MnO [Pm-3n, no. 223] was studied in r2SCAN+U, where its largest atom-resolved magnetic moment equals 4.02 μB, its spontaneous magnetization equals 0.00 T and its energy of the lowest non-ferromagnetic order relative to the ferromagnetic state equals -114 meV per magnetic atom. Experiment gives MnO (rock-salt, Fm-3m) an ordered moment of 4.7 μB (for Mn).
FeCoZnCuS4 [I-4, no. 82] was studied in r2SCAN+rVV10, where its volume equals 18.2 Å^3/atom.
BeB2O4 [R-3, no. 148] was studied in r²SCAN, where its bulk modulus B equals 267 GPa.
The (0001) surface of NaSr2CdSnBi [P3m1] was studied in r2SCAN+rVV10 (remark: may be polar), where its γ_surf equals 0.71 J/m^2.